DFT results

At the DFT-HSE06 level, Ru$_5$WN$_3$ (P3m1) shows an enthalpy of formation of 0.47 eV per atom. At the PBEsol+D3(BJ) level, CuHg2GaS4 (I-4) (remark: doubtful: it includes the strain energy of another functional's geometry) shows an enthalpy of formation of -0.46 eV per atom.